compound  symmetry  functional  result
Ca₂Au₅Ga₄  Fmmm  DFT (r2SCAN)  magnitude of CQ(Ga) 29.4 MHz; highest ν_NQR(Ga) 16.1 MHz
Ho6FeSb2  P-62m  r2SCAN+rVV10  Ho 5d projected DOS at the Fermi level (states/eV per Ho atom) 0.95; Fe 3d projected DOS at the Fermi level (states/eV per Fe atom) 0.44; Sb 5s projected DOS at the Fermi level (states/eV per Sb atom) 0.012; Sb 5p projected DOS at the Fermi level (states/eV per Sb atom) 0.12
Ag₂MnSiSe₄  I4̄2m  r2SCAN+rVV10  atomic volume 24 Å3/atom
GdCBr  C2/m  r2SCAN+rVV10  Gd-site Vzz -12.9 ×10²¹ V/m²; Gd quadrupolar asymmetry parameter ηQ 0.15; magnitude of CQ(Gd) 397 MHz; highest ν_NQR(Gd) 199 MHz; C-site Vzz -4.79 ×10²¹ V/m²; C quadrupolar asymmetry parameter ηQ 0.09
RbLi₂ScCl₆  R3̄  hybrid DFT (HSE06)  computed minimum direct band gap 5.78 eV; computed band gap including spin-orbit coupling 5.64 eV
K2AgYBr6  P21/c  r2SCAN+rVV10  Y-site Vzz 0.82 ×10²¹ V/m²; Y quadrupolar asymmetry parameter ηQ 0.10
K₂CeTeO₆  Fm3̄m  DFT (r2SCAN)  minimum tellurium–oxygen bond distance d_min 1.93 Å; minimum cerium–oxygen bond distance d_min 2.23 Å; minimum potassium–oxygen bond distance d_min 2.95 Å
MnFeB  Pmma  DFT (r2SCAN)  spontaneous magnetization 1.96 T; spin polarization at EF -12 %
V₂Mo  C2/m  DFT (r2SCAN)  ε1 at 633 nm -1.4; imaginary permittivity ε″ at 633 nm 29
MgMn5O7F  R3m  r2SCAN+U shifted to the HSE06 gap  computed absorption edge offset above Eg 0.11 eV; photon energy hν at the 10 per micron onset of direct absorption 3.05 eV; direct optical absorption coefficient α at λ = 589 nm 0.00 per μm; ideal solar cell efficiency for a 0.5 μm thick absorber with direct absorption only 10.2 %
Ti₄GaC₃ MAX phase  -  DFT (r2SCAN)  ε1 at 633 nm 4.2; imaginary permittivity ε″ at 633 nm 24
V3O2F6  P-1  hybrid DFT (HSE06)  computed energy gap 2.2 eV